Relaxed structures from a DFT study of the reaction Ge-O-H* + ZrCl4 → Ge-O-ZrCl3* + HCl (next cycle's ligand exchange; following O-H* + GeCl4 → O-GeCl3* + HCl and then O-GeCl3* + H2O → O-GeCl2(OH)* + HCl and then O-GeCl2(OH)* + H2O → O-GeCl(OH)2* + HCl and then O-GeCl(OH)2* + H2O → O-Ge(OH)3* + HCl; the grafted Ge is bonded to one O of the surface) on α-cristobalite SiO2(101) with 4.9 single silanols per nm²

They can include metastable forms, forms that only their symmetry keeps from distorting, and reference structures, such as a clean host or a free molecule. Many lattices were held, and may come from another functional. Learned potentials proposed many of the starting structures, and made any amorphous part.

A slab (3 Cl, 1 Ge, 17 H, 67 O, 32 Si and 1 Zr atoms), relaxed in r2SCAN+rVV10 with the first 40 atoms held:
121
Lattice="12.8567 0 0 -2.0524 12.6918 0 0 0 27.5" pbc="T T F"
H 7.08 2.814 6
H 3.353 5.987 6
H -0.375 9.16 6
H 8.755 12.333 6
H 1.73 0.184 6.474
H 10.859 3.357 6.474
H 7.132 6.53 6.474
H 3.405 9.703 6.474
O 5.86 1.102 7.332
O 2.133 4.275 7.332
O 11.262 7.448 7.332
O 7.535 10.621 7.332
Si 6.589 2.542 7.355
Si 2.862 5.715 7.355
Si -0.866 8.888 7.355
Si 8.264 12.061 7.355
Si 2.254 0.294 7.843
O 9.266 0.518 7.774
Si 11.383 3.467 7.843
O 5.539 3.691 7.774
Si 7.656 6.64 7.843
O 1.812 6.864 7.774
Si 3.929 9.813 7.843
O 10.942 10.037 7.774
O 0 2.816 7.898
O 9.129 5.989 7.898
O 5.402 9.162 7.898
O 1.675 12.335 7.898
Si 5.232 0.017 8.345
O 2.383 1.84 8.29
Si 1.505 3.19 8.345
O 11.512 5.013 8.29
Si 10.634 6.363 8.345
O 7.785 8.186 8.29
Si 6.907 9.536 8.345
O 4.058 11.358 8.29
O 7.806 2.577 8.414
O 4.078 5.75 8.414
O 0.351 8.923 8.414
O 9.48 12.096 8.414
Si 9.1 1.718 8.849
Si 5.382 4.896 8.847
O 10.41 2.666 8.868
O 6.683 5.851 8.864
Si 1.651 8.067 8.859
O 2.955 9.02 8.866
Si 10.776 11.236 8.852
O -0.774 12.189 8.869
O 5.234 0.631 9.842
O 1.551 3.787 9.847
O 10.675 6.999 9.825
O 6.953 10.205 9.811
O 8.842 1.144 10.337
O 5.213 4.329 10.348
O 10.546 10.646 10.338
O 1.461 7.515 10.368
O 5.532 8.446 11.116
O 9.336 5.238 11.231
Si 6.302 9.865 11.238
Si 4.601 0.356 11.3
O 0.117 2.103 11.27
Si 0.911 3.512 11.303
Si 10.051 6.692 11.277
O 1.741 11.646 11.27
O -0.099 4.725 11.646
O 8.984 7.847 11.642
O 5.241 11.016 11.642
O 3.629 1.576 11.713
Si 9.413 1.281 11.844
O 10.878 0.626 11.919
Si 5.74 4.541 11.864
Si 1.961 7.696 11.902
Si 11.044 10.8 11.869
O -0.341 10.161 12.039
O 7.208 3.915 12.079
O 3.452 7.104 12.082
Si 12.383 1.038 12.346
O 9.547 2.822 12.301
O 5.846 6.101 12.269
Si 5.001 7.472 12.308
O 2.044 9.251 12.341
O -1.675 12.353 12.298
O 5.795 0.314 12.395
O 2.064 3.512 12.443
Si 8.76 4.232 12.374
O 11.226 6.745 12.386
O 7.453 9.87 12.366
Si 1.169 10.61 12.386
Si 5.077 12.188 12.734
O 8.413 0.452 12.819
Si 3.445 2.757 12.808
O 4.693 3.774 12.817
Si -0.326 5.868 12.772
Si 8.755 8.996 12.762
O 10.026 9.992 12.831
O 0.954 6.855 12.851
O 5.233 8.272 13.712
O 12.451 1.717 13.814
O 8.962 4.936 13.828
O 1.328 11.351 13.814
H 6.097 8.162 14.137
H 4.864 10.404 14.104
H 9.849 4.866 14.209
O -0.693 5.175 14.199
O 8.374 8.315 14.189
O 4.857 11.382 14.195
O 3.299 2.17 14.323
H -0.3 4.315 14.391
H 8.756 7.454 14.392
H 0.048 1.166 14.483
H 4.145 2.04 14.792
H 2.038 1.148 14.968
O 1.472 0.378 15.21
Cl 6.315 1.461 15.278
Ge 0.521 11.725 15.346
Cl 3.363 9.523 15.997
O -0.361 10.357 15.952
H 0.237 9.623 16.147
Zr 3.741 11.913 16.116
O 1.869 12.267 16.331
Cl 4.832 12.046 18.175

A slab (3 Cl, 1 Ge, 17 H, 67 O, 32 Si and 1 Zr atoms), relaxed in r2SCAN+rVV10 with the first 40 atoms held:
121
Lattice="12.8567 0 0 -2.0524 12.6918 0 0 0 27.5" pbc="T T F"
H 7.08 2.814 6
H 3.353 5.987 6
H -0.375 9.16 6
H 8.755 12.333 6
H 1.73 0.184 6.474
H 10.859 3.357 6.474
H 7.132 6.53 6.474
H 3.405 9.703 6.474
O 5.86 1.102 7.332
O 2.133 4.275 7.332
O 11.262 7.448 7.332
O 7.535 10.621 7.332
Si 6.589 2.542 7.355
Si 2.862 5.715 7.355
Si -0.866 8.888 7.355
Si 8.264 12.061 7.355
Si 2.254 0.294 7.843
O 9.266 0.518 7.774
Si 11.383 3.467 7.843
O 5.539 3.691 7.774
Si 7.656 6.64 7.843
O 1.812 6.864 7.774
Si 3.929 9.813 7.843
O 10.942 10.037 7.774
O 0 2.816 7.898
O 9.129 5.989 7.898
O 5.402 9.162 7.898
O 1.675 12.335 7.898
Si 5.232 0.017 8.345
O 2.383 1.84 8.29
Si 1.505 3.19 8.345
O 11.512 5.013 8.29
Si 10.634 6.363 8.345
O 7.785 8.186 8.29
Si 6.907 9.536 8.345
O 4.058 11.358 8.29
O 7.806 2.577 8.414
O 4.078 5.75 8.414
O 0.351 8.923 8.414
O 9.48 12.096 8.414
Si 5.383 4.898 8.846
Si 10.774 11.236 8.848
Si 9.104 1.719 8.851
O 10.41 2.67 8.867
O 6.684 5.853 8.864
Si 1.649 8.065 8.853
O 2.954 9.019 8.867
O -0.774 12.188 8.87
O 5.243 0.655 9.831
O 10.681 7.006 9.821
O 6.938 10.19 9.823
O 1.542 3.771 9.855
O 8.886 1.142 10.345
O 1.446 7.479 10.345
O 10.518 10.643 10.326
O 5.22 4.339 10.35
O 9.348 5.232 11.211
O 5.536 8.447 11.168
O 1.776 11.625 11.195
Si 4.604 0.352 11.281
O 0.13 2.083 11.31
Si 0.916 3.497 11.319
Si 10.058 6.687 11.269
Si 6.313 9.863 11.269
O 8.981 7.831 11.64
O 3.607 1.548 11.709
O -0.097 4.705 11.669
O 5.264 11.019 11.694
Si 11.063 10.767 11.841
Si 9.439 1.287 11.86
Si 5.754 4.538 11.866
Si 1.968 7.656 11.869
O -0.318 10.119 11.927
O 10.899 0.626 11.995
O 3.453 7.046 12.031
O 7.224 3.914 12.072
O 9.572 2.833 12.305
O 5.852 6.091 12.302
Si 4.983 7.451 12.328
O 2.074 9.219 12.272
Si 1.189 10.569 12.284
O -1.642 12.312 12.293
O 5.792 0.335 12.381
Si 12.425 1.001 12.385
Si 8.775 4.236 12.364
O 11.231 6.737 12.38
O 7.478 9.858 12.386
O 2.079 3.505 12.451
O 8.408 0.486 12.824
Si 3.457 2.74 12.799
O 4.714 3.744 12.804
Si -0.323 5.866 12.778
O 0.964 6.843 12.842
Si 8.78 8.975 12.771
O 10.062 9.962 12.822
Si 5.072 12.218 12.753
O 1.326 11.317 13.701
O 8.976 4.957 13.812
O 5.111 8.234 13.752
O 12.562 1.63 13.871
H 9.863 4.889 14.195
O -0.702 5.199 14.213
O 8.46 8.295 14.209
O 4.825 11.502 14.245
O 3.356 2.162 14.325
H 8.758 7.388 14.344
H 5.9 8.091 14.289
H 4.987 10.539 14.266
H 0.221 1.095 14.504
H -0.242 4.392 14.471
H 4.221 2.097 14.773
H 2.248 1.101 15.062
Cl 6.357 1.586 15.323
Ge 0.643 11.593 15.279
O 1.693 0.335 15.35
O -0.283 10.19 15.724
O 2.1 11.826 16.23
H -1.045 10.405 16.273
Zr 3.985 12.086 16.348
Cl 4.965 9.918 16.693
Cl 6.406 0.17 18.531

A slab (3 Cl, 1 Ge, 17 H, 67 O, 32 Si and 1 Zr atoms), relaxed in r2SCAN+rVV10 with the first 40 atoms held:
121
Lattice="12.8567 0 0 -2.0524 12.6918 0 0 0 27.5" pbc="T T F"
H 7.08 2.814 6
H 3.353 5.987 6
H -0.375 9.16 6
H 8.755 12.333 6
H 1.73 0.184 6.474
H 10.859 3.357 6.474
H 7.132 6.53 6.474
H 3.405 9.703 6.474
O 5.86 1.102 7.332
O 2.133 4.275 7.332
O 11.262 7.448 7.332
O 7.535 10.621 7.332
Si 6.589 2.542 7.355
Si 2.862 5.715 7.355
Si -0.866 8.888 7.355
Si 8.264 12.061 7.355
Si 2.254 0.294 7.843
O 9.266 0.518 7.774
Si 11.383 3.467 7.843
O 5.539 3.691 7.774
Si 7.656 6.64 7.843
O 1.812 6.864 7.774
Si 3.929 9.813 7.843
O 10.942 10.037 7.774
O 0 2.816 7.898
O 9.129 5.989 7.898
O 5.402 9.162 7.898
O 1.675 12.335 7.898
Si 5.232 0.017 8.345
O 2.383 1.84 8.29
Si 1.505 3.19 8.345
O 11.512 5.013 8.29
Si 10.634 6.363 8.345
O 7.785 8.186 8.29
Si 6.907 9.536 8.345
O 4.058 11.358 8.29
O 7.806 2.577 8.414
O 4.078 5.75 8.414
O 0.351 8.923 8.414
O 9.48 12.096 8.414
Si 5.381 4.897 8.85
Si 10.777 11.238 8.846
Si 9.1 1.717 8.853
O 10.409 2.666 8.869
O 6.684 5.85 8.865
Si 1.648 8.066 8.854
O 2.956 9.017 8.868
O -0.773 12.191 8.869
O 5.243 0.635 9.841
O 1.557 3.797 9.841
O 10.652 6.997 9.829
O 6.99 10.191 9.816
O 8.849 1.135 10.341
O 10.559 10.646 10.332
O 5.205 4.342 10.355
O 1.426 7.505 10.353
O 5.602 8.417 11.128
O 0.096 2.122 11.241
Si 4.626 0.343 11.302
Si 0.907 3.52 11.291
O 9.345 5.25 11.278
Si 10.062 6.704 11.301
Si 6.36 9.842 11.251
O 1.789 11.62 11.262
O -0.094 4.732 11.642
O 5.287 10.994 11.628
O 3.638 1.543 11.728
O 9.011 7.868 11.696
Si 11.085 10.833 11.846
O 10.885 0.621 11.934
Si 9.414 1.27 11.853
Si 5.733 4.533 11.875
Si 1.962 7.662 11.874
O 3.452 7.047 11.984
O -0.308 10.177 12.025
O 7.202 3.906 12.068
Si 12.394 1.053 12.328
O 9.537 2.813 12.302
O 5.825 6.085 12.319
Si 4.981 7.459 12.279
O 2.074 9.216 12.318
O -1.629 12.389 12.255
O 5.823 0.293 12.393
O 2.063 3.494 12.427
Si 8.749 4.225 12.393
O 11.261 6.763 12.38
O 7.492 9.852 12.397
Si 1.214 10.581 12.37
Si 5.095 12.151 12.731
O 8.421 0.431 12.836
Si 3.436 2.738 12.806
O 4.693 3.744 12.821
Si -0.313 5.866 12.78
Si 8.83 9.031 12.815
O 10.072 10.07 12.845
O 0.984 6.833 12.856
O 5.171 8.338 13.64
O 12.481 1.725 13.798
O 1.378 11.304 13.815
O 8.893 4.89 13.865
H 5.002 10.322 14.006
H 9.787 4.976 14.225
O -0.688 5.168 14.197
O 4.839 11.282 14.157
O 3.265 2.162 14.323
O 8.736 8.448 14.315
H -0.322 4.295 14.381
H 4.583 8.205 14.406
H 0.11 1.186 14.454
H 8.228 7.646 14.467
H 4.106 1.979 14.786
H 2.106 1.079 14.914
O 1.495 0.343 15.17
H -1.487 10.227 15.243
Ge 0.385 11.566 15.275
Cl 6.05 1.212 15.401
O -0.599 10.182 15.623
Cl 3.318 9.153 15.834
Zr 3.561 11.58 16.034
O 1.688 11.797 16.419
Cl 4.728 11.602 18.047

A slab (3 Cl, 1 Ge, 17 H, 67 O, 32 Si and 1 Zr atoms), relaxed in r2SCAN+rVV10 with the first 40 atoms held:
121
Lattice="12.8567 0 0 -2.0524 12.6918 0 0 0 27.5" pbc="T T F"
H 7.08 2.814 6
H 3.353 5.987 6
H -0.375 9.16 6
H 8.755 12.333 6
H 1.73 0.184 6.474
H 10.859 3.357 6.474
H 7.132 6.53 6.474
H 3.405 9.703 6.474
O 5.86 1.102 7.332
O 2.133 4.275 7.332
O 11.262 7.448 7.332
O 7.535 10.621 7.332
Si 6.589 2.542 7.355
Si 2.862 5.715 7.355
Si -0.866 8.888 7.355
Si 8.264 12.061 7.355
Si 2.254 0.294 7.843
O 9.266 0.518 7.774
Si 11.383 3.467 7.843
O 5.539 3.691 7.774
Si 7.656 6.64 7.843
O 1.812 6.864 7.774
Si 3.929 9.813 7.843
O 10.942 10.037 7.774
O 0 2.816 7.898
O 9.129 5.989 7.898
O 5.402 9.162 7.898
O 1.675 12.335 7.898
Si 5.232 0.017 8.345
O 2.383 1.84 8.29
Si 1.505 3.19 8.345
O 11.512 5.013 8.29
Si 10.634 6.363 8.345
O 7.785 8.186 8.29
Si 6.907 9.536 8.345
O 4.058 11.358 8.29
O 7.806 2.577 8.414
O 4.078 5.75 8.414
O 0.351 8.923 8.414
O 9.48 12.096 8.414
Si 10.772 11.236 8.845
Si 9.106 1.72 8.851
O 10.411 2.672 8.867
Si 5.381 4.895 8.854
O 6.684 5.849 8.864
Si 1.65 8.066 8.854
O 2.955 9.02 8.867
O -0.775 12.186 8.871
O 5.246 0.655 9.833
O 1.534 3.78 9.849
O 10.677 6.994 9.828
O 6.949 10.183 9.821
O 8.908 1.139 10.345
O 10.496 10.635 10.317
O 5.203 4.347 10.361
O 1.454 7.505 10.358
O 9.342 5.215 11.22
O 5.565 8.412 11.172
O 1.783 11.615 11.171
Si 4.606 0.351 11.285
O 0.139 2.092 11.325
Si 0.93 3.509 11.32
Si 10.048 6.671 11.274
Si 6.315 9.845 11.258
O 8.972 7.818 11.64
O 5.242 10.989 11.649
O 3.594 1.527 11.719
O -0.093 4.712 11.669
Si 11.053 10.748 11.826
Si 9.439 1.273 11.869
Si 5.722 4.512 11.89
Si 1.963 7.678 11.886
O -0.325 10.101 11.882
O 10.912 0.641 12.034
O 7.204 3.905 12.066
O 3.449 7.081 12.068
O 9.544 2.816 12.332
O 5.82 6.065 12.345
Si 4.991 7.446 12.348
O 2.057 9.237 12.326
Si 1.167 10.583 12.258
O -1.64 12.293 12.277
O 5.793 0.312 12.388
Si 12.451 0.992 12.383
O 2.101 3.529 12.43
Si 8.751 4.224 12.37
O 11.218 6.724 12.39
O 7.477 9.863 12.38
Si 5.068 12.173 12.732
O 8.416 0.428 12.798
Si 3.439 2.701 12.842
O 4.703 3.701 12.828
Si -0.324 5.868 12.779
O 0.952 6.862 12.849
Si 8.77 8.967 12.767
O 10.064 9.942 12.817
O 1.213 11.401 13.647
O 8.942 4.954 13.816
O 5.14 8.254 13.764
O -0.192 1.598 13.88
H 9.816 4.864 14.219
O -0.672 5.206 14.225
H 5.971 8.152 14.25
O 8.422 8.285 14.198
H 4.976 10.438 14.153
O 4.831 11.403 14.192
O 3.355 2.14 14.346
H 8.727 7.381 14.342
H 0.215 0.997 14.517
H -0.177 4.421 14.484
H 2.707 1.476 14.621
Ge 0.945 11.336 15.355
Cl 6.95 1.467 15.501
O 1.914 0.029 15.597
O 0.102 9.905 15.889
O 2.481 11.538 16.133
H 0.704 9.206 16.171
Zr 4.327 12.045 16.41
H 1.803 0.235 16.534
Cl 5.734 10.14 16.74
Cl 6.265 0.017 18.668
